amorphous Ge37In12Te51
functional: r2SCAN+rVV10
remark: a learned potential made the glass
mass per unit volume: 5.610 g/cm³
Young's modulus (Y): 26.226 GPa
average CN: 3.110
mean bond length: 2.768 Å
E_form: -0.027 eV atom⁻¹

amorphous Ge35Si26Se39
functional: r2SCAN+rVV10
remark: a learned potential made the glass
mass per unit volume: 4.114 g/cm³
Young's modulus (Y): 42.537 GPa
average CN: 3.187
mean bond length: 2.402 Å
E_form: -0.090 eV atom⁻¹